First-principles data

PBEsol (partly with r²SCAN force constants) + T-matrix and Boltzmann transport predicts that O-site P in alpha-Ga₂O₃ (charge -1, no free-carrier scattering, 1e20 defects/cm³) (remark: the same calculation in r2SCAN missed its lab check on dopants that give free carriers; the defect's scattering is probably a little low) has an avg. phonon-defect scattering rate (ΔIFC only, f = 1.5 THz) of 6.1 ns⁻¹, an avg. phonon-defect scattering rate (ΔIFC only, f = 2 THz) of 29 ns⁻¹, an avg. phonon-defect scattering rate (ΔIFC only, f = 3 THz) of 170 ns⁻¹, an avg. phonon-defect scattering rate (ΔIFC only, f = 4 THz) of 110 ns⁻¹, an avg. phonon-defect scattering rate (ΔIFC only, f = 6 THz) of 120 ns⁻¹ and an avg. phonon-defect scattering rate (ΔIFC only, f = 8 THz) of 160 ns⁻¹.